Calculated properties

r²SCAN run on TlInP2 (space group No. 160) finished: mean atomic volume = 26.6 Å3/atom
LDA run on anatase HfO2 finished: calculated minimum direct energy gap = 4.434 eV; vs lab value: HfO2 (phase not stated): smallest direct gap 5.9 eV